Mg-doped Al Σ5 (210)[001] symmetric tilt grain boundary (fcc), 1 solute atom per 0.89 nm² by PBEsol (remark: only its sign in r2SCAN was checked against measurements) -> Rice-Wang strengthening energy per solute atom (positive = strengthening, negative = embrittling), solute in its most stable site on either fracture surface -0.06 eV
Nb segregated at the Σ3 (112)[1$\bar{1}$0] symmetric tilt grain boundary in fcc Cu, 1 solute atom per 0.63 nm² by PBEsol (remark: only its sign in r2SCAN was checked against measurements) -> Rice-Wang strengthening energy per solute atom (positive = strengthening, negative = embrittling), solute in its most stable site on either fracture surface 0.20 eV
substitutional C_Si at the coincidence-site interface of C54-structure TiSi$_2$(001) with TiN(111) terminated by Ti, a single solute atom per 1.38 nm², 7:19 in-plane cell ratio, misoriented by 4.2°, TiN strained -3.1%/-3.6%, shortest axis taken as a and longest as c by RPBE (remark: the same calculation in r2SCAN missed its lab check; an idealized interface, with no sites tried inside the TiN; the host has moments that may be an artifact; the interface was relaxed in a higher electronic state; the fracture surfaces are metastable; the conductor would break within itself first) -> Rice-Wang embrittlement energy per solute atom, signed negative for embrittlers and positive for cohesion enhancers, solute ending up on the TiSi$_2$ fracture surface -0.87 eV
hcp Ru (11$\bar{2}$3)[1$\bar{1}$00] symmetric tilt grain boundary containing Ni, 1 solute atom per 0.83 nm² by PBEsol (remark: only its sign in r2SCAN was checked against measurements) -> Rice-Wang change in work of separation per solute atom, solute left in its as-cleaved position (negative if embrittling) -0.42 eV